First-principles data

## Pt4Ni3PdAu4Ga4 [I4mm]
DFT-LDA results
remark: doubtful: it includes the strain energy of another functional's geometry
PtPdAuGa–PtNiAuGa mixing energy (P4mm endmembers as reference): 11.60 meV per atom